Computed values

formula; symmetry; case; method; result
AgCdGaTe3; Cm; -; r2SCAN; V/N 32 Å^3/atom
V-Ru compound V₃Ru₂; P4/mmm; (110) facet, 8.4-Å-thick slab; r2SCAN+rVV10; density of states N(E) averaged over approximately EF ± 0.2 eV 1.009 states/eV per atom